crystal	theory	logarithmic volume derivative of the magnetic moment	B [GPa]
D03 Fe3Ni	r²SCAN	0.40	188